First-principles data

| Compound | Space group | Case | Theory | DOS near EF (about ±0.2 eV) [states/eV per atom] |
|---|---|---|---|---|
| intermetallic BaAg2PtAu | No. 107 | at the lattice parameters of BaMg2PtAu | optB88-vdW | 0.354 |